Computed values

With DFT (PBEsol), we obtain for Hf on Ir's site in fcc Ir in Fm-3m (remark: this method missed its lab check) a triply degenerate eigenvalue of the elastic dipole tensor (> 0 for dilatation of the crystal) of 10.7 eV.
With B2GP-PLYP-D3(BJ)//ωB97X-D3(BJ), we obtain for the gas-phase EI fragmentation SbOF$_{3}$ + e⁻ → [SbOF$_{2}$]⁺ + F + 2e⁻ (remark: not checked against measurements; a ground state's spin is unsure) a thermodynamic threshold energy at 0 K of 14.82 eV.
Calculations on a germanium–vacancy defect pair (Ge$_\text{Ga}$–Vac$_\text{Ga}$) in wurtzite gallium(III) nitride (charge -1, spin 1/2, about Cs symmetry, nucleus: Ga with 4 N at 1.92 to 1.97 Å, 1.92 Å from the atom with the most spin) with DD-PBE0 on HSE06 geometries yield a ⁶⁹Ga quadrupole coupling constant of 14.0 MHz and a local spin population from Voronoi analysis of -0.004 electrons.
With ωB97M-V//ωB97X-D3(BJ), we obtain for the gas-phase dissociation TaO(NH2)2⁺ → TaO(NH2) + NH2⁺ (remark: not checked against measurements; spin-contaminated) a dissociation energy at 0 K of 8.59 eV.
Calculations on the SiH(OSiH$_{3}$)$_{2}$–OSiH$_{3}$ + HF reaction in water (Si–O cleavage, cluster model of hydrogen silsesquioxane) (explicit solvation by 3 further H2O, 1 mol dm⁻³ etchant, by an associative mechanism) with r²SCAN-D4/SMD//B3LYP-D4 (remark: this method missed its lab check; in ωB97M-V/SMD it lies below a neighboring minimum, so is no barrier from that side) yield a ΔG(separated reactants → TS2) at 25 °C (H transfer) of 40.6 kJ mol⁻¹.
Calculations on the gas-phase ligand-exchange reaction RhCl(PF₃)₂ + AlH(CH₃)₂ → RhH(PF₃)₂ + Al(CH₃)₂Cl with r²SCAN-D4//ωB97X-D3(BJ) (remark: not checked against measurements) yield a ΔH$_{rxn}$ at 298 K of -68.7 kJ mol⁻¹.
With B2GP-PLYP-D3(BJ)//ωB97X-D3(BJ), we obtain for the gas-phase dissociative electron attachment e⁻ + CHClI → CClI + H⁻ (remark: not checked against measurements) a thermodynamic threshold energy at 0 K of 3.28 eV.
Calculations on a free-standing (101) film of 5 cation layers cut from tetragonal (P42/nmc) ZrO2 (indexed on a 3.6 × 3.6 × 5.2 Å cell, with 4 × (O added as a peroxide) on each face per 45 Å² cell) with PBEsol on r²SCAN+rVV10 geometries (remark: not checked against measurements) yield a surface energy (mean of both faces, relative to the crystal and free O2 at 0 K) of 1.7 J/m^2, an E − E$_{ref}$ (ref.: bulk monoclinic P21/c with isolated O$_{2}$ at 0 K) of 567.5 meV per cation, a bulk energy difference ΔE, parent phase minus monoclinic (P21/c) phase of 78.7 meV per cation, a ΔE$_{rxn}$ for bare film + O$_{2}$ → surface peroxide, per O added (negative if exothermic) of 0.377 eV and an absolute electrostatic potential energy difference between the vacuum regions on either side of the slab of 0.13 eV.
With RPBE on r²SCAN geometries, we obtain for Vac$_\text{Al}$ migration in titanium trialuminide in #139 (diffusion of the material's own atoms) (remark: not checked against measurements; an upper bound; activation energies built on it missed their lab check) a barrier to migration parallel to the (001) plane of 0.78 eV and an E$_{m}$ (3D), upper bound of 1.14 eV.
Calculations on a carbon–oxygen defect pair (C$_\text{i}$–O$_\text{i}$) in c-elemental silicon (charge +1, spin 1/2, about Cs symmetry, nucleus: Si with 1 O at 1.77 Å, 1 C at 1.82 Å and 3 Si at 2.32 to 2.59 Å, 1.82 Å from the atom with the most spin, mean of 2 alike) with HSE06 hybrid DFT (remark: sensitive to the k-mesh; rough, as it's sensitive to the k-mesh; the isotropic part lacks core polarization) yield a ²⁹Si A-tensor principal component of least magnitude of 38.2 MHz, a ²⁹Si hyperfine parameter A$_{2}$ (principal values ordered by magnitude) of 39.9 MHz and a largest-magnitude principal value of the ²⁹Si hyperfine tensor of 41.8 MHz.
With r²SCAN+SOC, we obtain for CaPtSi in #62 (r2SCAN-relaxed structure, b < a < c) a ballistic-limit conductance per cross-sectional area, current crossing the (111) plane of 0.474 ×10¹⁵ S/m².
Calculations on a vacuum-separated Hf$_{0.5}$Zr$_{0.5}$O$_{2}$ (100) slab containing 6 cation layers and constructed from the monoclinic structure (space group P21/c) (layered Hf/Zr ordering, 1 adsorbed NH$_{3}$ per face, 27 Å² surface cell) with r²SCAN+rVV10 (remark: not checked against measurements; sensitive to the arrangement of H; the k-mesh can miss a band edge) yield an electron affinity from the bulk CBM, averaged over both surfaces of 1.56 eV.
Calculations on oxygen vacancy in amorphous indium–gallium–zinc oxide (In:Ga:Zn atomic ratio 1:2:1) (simulation cell of 171 atoms, sample ID 5) with HSE06 hybrid DFT (remark: a learned potential made the glass; not checked against measurements; corrected for the glass's own relaxation) yield a long-range E$_{m}$ from the lowest-energy site in the +2 charge state of 1.61 eV.
Calculations on a shorted capacitor of polar (Pca21) Hf0.5Zr0.5O2 (001) between Mo(110) electrodes (8 cation planes thick, ordered alloy, bcc Mo strained to fit the film, single domain, polarization counted from cubic fluorite, with Si in place of all the outermost cations at its top interface, polarized away from the top interface, planes counted from the interface that the polarization points away from) with r²SCAN+rVV10 (remark: not checked against measurements) yield a local density of states at the Fermi energy in cation plane 1 of 0.012 per eV per cation, a local density of states at the Fermi energy in cation plane 2 of 0.0034 per eV per cation, a local density of states at the Fermi energy in cation plane 3 of 0.00030 per eV per cation, a local density of states at the Fermi energy in cation plane 4 of 1.8e-05 per eV per cation, a local density of states at the Fermi energy in cation plane 5 of 4.5e-05 per eV per cation and a local density of states at the Fermi energy in cation plane 6 of 0.00059 per eV per cation.
Calculations on a surface O atom (bonded to H and Si, and to Hf of the adsorbate; donating an H bond to N; level with the adsorbate-free surface's top heavy atom) beside the adsorbed product of the step O-Hf(C5H5)(NMe2)2* + O3 → O-Hf(NMe2)2(C5H5O3)* (earlier: HfCp(NMe2)3 binds at O-H and loses NMe2 as HNMe2) on silanol-terminated SiO$_{2}$ (α-cristobalite, (101) face) with 4.9 single ≡Si–OH sites per nm² (adsorption density 0.61 nm⁻²) with PBEsol ΔSCF on r²SCAN+rVV10 geometries (remark: its lab check passed, but had no case like this; the product may have lower forms) yield an O 1s core-electron binding energy (CEBE) from the adsorbate-free substrate's vacuum level on a scale anchored to one measured line of 538.54 eV and a XPS chemical shift of O 1s from the substrate component of 0.60 eV.
With HSE06 on r²SCAN geometries, we obtain for an O atom (bonded to 2 Ga and 2 Zn at 1.89 to 2.45 Å) in amorphous Ga-Zn oxide (Ga:Zn = 1:2) (defect-free, quenched sample 1) (remark: such values missed their lab check; a learned potential made the glass) an oxygen-17 quadrupolar coupling C_Q of 4.44 MHz.
Calculations on the reaction AlCl* + H* → Al* + HCl* on Al/Ir-terminated IrAl(110) with RPBE//rev-vdW-DF2 (remark: the top lies below the separated reactants or products) yield an activation energy relative to the separately adsorbed reactants of 2.43 eV.
With HSE06 hybrid DFT, we obtain for an interstitial carbon atom in wurtzite aluminium nitride in #186 (total spin moment of 2 μB in the 0 charge state and 1 μB in the -1 charge state, with a metastable structure in the 0 charge state) (remark: the spin is unsure; such barriers missed their lab check, and real ones can be far lower) a classical barrier for electron capture at charge state 0 (configuration-coordinate diagram) of 0.17 eV, a Marcus activation energy for electron capture by the defect in charge state 0 of 0.18 eV and a ΔE$_{b}$ for h⁺ capture (Marcus), initial charge state -1 of 1.37 eV.
Calculations on wurtzite GaN alloyed with In at 25% of the cation sites (zero stress, single Ga$_{36}$In$_{12}$N$_{48}$ SQS, lowest-energy unconstrained switching path found, 48 f.u. reversed) with r2SCAN meta-GGA (remark: not checked against measurements) yield an energy barrier for polarization reversal of 109.3 meV per formula unit.
Calculations on a free-standing (100) film of 6 cation layers cut from polar orthorhombic (Pca21) HfO2 (polar axis c, with 2 × (O replaced by 2 F) on each face per 25 Å² cell) with r²SCAN+rVV10 (remark: the same calculation in HSE06 missed its lab check; the k-mesh can miss a band edge) yield an IP (bulk VBM, average of both sides) of 9.46 eV.
Calculations on Cl replacing one Ni atom in the topmost atomic layer of the Ni-terminated (100) surface of δ-Ni$_{2}$Si (Cl relaxes to an off-site position, axes chosen so that b < a < c) with RPBE on rescaled rev-vdW-DF2 geometries (remark: the same calculation in rev-vdW-DF2 missed its lab check on pure metals; metastable, as the impurity lies lower away from the site; reference state: metastable, as a structure with a displaced host atom lies lower) yield an energy of segregation from the corresponding site 4.4 Å deep to this site (negative if favorable) of -5.52 eV.
Calculations on the reaction acac* + H2O2* → Hacac* + OOH* on Rh(111) (Hacac: acetylacetone (enol), acac: acetylacetonate) with r²SCAN+rVV10//rev-vdW-DF2 (remark: not checked against measurements; a bond is so stretched that an adsorbate may be little more than its pieces; the slab's lower magnetic state isn't used) yield a reaction energy with each species adsorbed separately of -0.07 eV.
Calculations on an N DB with two Si back bonds and one Ga back bond near the Si$_{3}$N$_{4}$/GaN interfaces on the polar faces (1.5 Å into the amorphous Si3N4 from interface 1, the Ga face, (0001), of GaN against Si3N4, total charge 0, reaction: N-H → bare N + H on a nearby anion) with r²SCAN + harmonic transition-state theory (remark: one path at one site in one model; only H's modes are counted; no tunnelling; not checked against measurements) yield a k$_{H}$/k$_{D}$ for the forward reaction at 125 °C of 3.6, a k$_{H}$/k$_{D}$ for the forward reaction at 400 °C of 2.2, a kinetic isotope effect on the reverse rate constant, k$_{H}$/k$_{D}$, at 125 °C of 3.5 and a kinetic isotope effect on the reverse rate constant, k$_{H}$/k$_{D}$, at 400 °C of 2.3.
With RPBE//rev-vdW-DF2, we obtain for the reaction Ti(N(CH3)2)3Cp(g) + 15/4 [AlH(CH3)2]2(g) → TiAl(s) + 13/2 Al(CH3)3(g) + 3 HCN(g) + 7/2 CH4(g) (remark: this method missed its lab check, putting depositions too far uphill) a ΔE$_{elec}$ of reaction of 2.14 eV, a thermodynamic driving force as ΔG of reaction at 200 °C, each gas at 1 bar of -4.84 eV, a thermodynamic driving force as ΔG of reaction at 300 °C, each gas at 1 bar of -6.22 eV and a thermodynamic driving force as ΔG of reaction at 400 °C, each gas at 1 bar of -7.59 eV.